Computed values

r²SCAN predicts that Nb$_4$TiMo$_3$ [P4/mmm] has a bulk resistivity at room temperature of 31.2 μΩ cm.
GGA-PBEsol predicts that Ca4Ga2Al [R-3m] has a bulk resistivity at room temperature of 38.7 μΩ cm.
GGA-PBEsol predicts that HfZr5N6 [P4/mmm] has a bulk resistivity at room temperature of 12.0 μΩ cm.
r²SCAN predicts that CuGaSn [F-43m] has a bulk resistivity at room temperature of 9.1 μΩ cm.
r²SCAN predicts that Y$_2$Ti$_2$GeSi [P4mm] has a bulk resistivity at room temperature of 67.4 μΩ cm.
GGA-PBEsol gives SrGa2 [P63/mmc] a bulk resistivity at room temperature of 47.5 μΩ cm.
GGA-PBEsol gives Hf$_2$S (dihafnium sulfide) [P6$_3$/mmc] a bulk resistivity at room temperature of 41.9 μΩ cm.
GGA-PBEsol predicts that YPt$_2$Cu [I4/mmm] has a bulk resistivity at room temperature of 9.9 μΩ cm.